When BaSrTlTaO6 [F-43m] is calculated with LDA (remark: doubtful), the hole effective mass mh* harmonically averaged over directions is 0.617 m_e. We ran r²SCAN+D3(BJ) on K1 Mg4 P3 [R-3m] and found that its hole effective mass mh* harmonically averaged over directions is 0.477 m_e. We ran HLE17 on F6 Pd1 Ra1 [R-3m] and found that its hole effective mass mh* harmonically averaged over directions is 5.332 m_e. We ran LDA on C3 Si2 Ti1 [P3m1] and found that its hole effective mass mh* harmonically averaged over directions is 0.721 m_e. When Al1 Br4 Cl2 Lu1 [C2] is calculated with LDA, the hole effective mass mh* harmonically averaged over directions is 1.890 m_e. We ran PBEsol+D3(BJ) on S1 Sb4 Se3 Te2 [R3m] and found that its hole effective mass mh* harmonically averaged over directions is 1.102 m_e. When MgGa2PbN4 [Pmm2] is calculated with mBJ (remark: doubtful), the hole effective mass mh* harmonically averaged over directions is 1.458 m_e. When Ag1 Cs1 Te1 [P63/mmc] is calculated with LDA+SOC (remark: doubtful: the gap is so narrow that the bands may be inverted), the hole effective mass mh* harmonically averaged over directions is 0.064 m_e. When As3 Ge2 Hg1 Mg1 P1 [P1] is calculated with MGGAC, the hole effective mass mh* harmonically averaged over directions is 0.259 m_e. We ran PBEsol on Cd1 O1 Sr1 Te1 [Cmc21] and found that its hole effective mass mh* harmonically averaged over directions is 0.326 m_e, its GH is 17.60 GPa, its E_VRH is 46.67 GPa, its max. Γ phonon freq. (computed cell) is 436.9 cm⁻¹, its VRH Poisson's ratio is 0.326 and its longitudinal sound velocity vl (polycrystalline) is 3.502 km s⁻¹. When B2 C8 Hg1 N8 [P-3m1] is calculated with r²SCAN+D3(BJ)-ATM (remark: doubtful), the hole effective mass mh* harmonically averaged over directions is 3.547 m_e. When Ge2 O8 Si1 Sn1 [Cmmm] is calculated with PBEsol, the hole effective mass mh* harmonically averaged over directions is 1.380 m_e, the GH is 130.2 GPa, the E_VRH is 328.4 GPa, the VRH Poisson's ratio is 0.261 and the longitudinal sound velocity vl (polycrystalline) is 8.188 km s⁻¹. When Pb2 S1 Se1 [I-42d] is calculated with HSE06 (remark: doubtful), the hole effective mass mh* harmonically averaged over directions is 0.565 m_e. We ran PBEsol on Al6 Fe3 Hf1 Ti2 [Imm2] (remark: doubtful) and found that its hole effective mass mh* harmonically averaged over directions is 0.825 m_e. We ran r²SCAN+D3(BJ) on As1 B2 K1 O6 [R-3] (remark: doubtful) and found that its hole effective mass mh* harmonically averaged over directions is 2.933 m_e. We ran LDA on Ba2SrSiO5 [I4/mcm] (remark: doubtful) and found that its hole effective mass mh* harmonically averaged over directions is 1.103 m_e.